Computed values

## 4H-carborundum, vacancy–Sc defect pair (V<sub>Si</sub>–Sc<sub>Si</sub>), on the quasi-cubic site of Si and the quasi-cubic site of Si, net spin 1 μB at charge 0 and 2 μB at charge -1
r2SCAN meta-GGA results
remark: the same atoms are lower as another defect; the spin is unsure; may be a broken-symmetry spin state; such values missed their lab check
full width at half maximum of the emission band at 0 K for electron capture at charge 0: 0.34 eV

## m-hafnium dioxide, N–N defect pair (N<sub>O</sub>–N<sub>O</sub>), on the O site with 3 Hf neighbours at a mean 2.08 Å and the O site with 3 Hf neighbours at a mean 2.08 Å, net spin 1 μB at charge +3 and 2 μB at charge +2, in a metastable form at charge +3
HSE06 hybrid DFT results
remark: it has rearranged away from the named sites; the spin is unsure; such values missed their lab check
full width at half maximum of the emission band at 0 K for electron capture at charge +3: 0.58 eV

## alpha-aluminium oxide, substitutional Pb impurity at the Al site, net spin 0 μB at charge +1 and 1 μB at charge 0
HISS results
remark: such values missed their lab check
full width at half maximum of the emission band at 0 K for electron capture at charge +1: 0.72 eV
full width at half maximum of the emission band at 0 K for hole capture at charge 0: 0.67 eV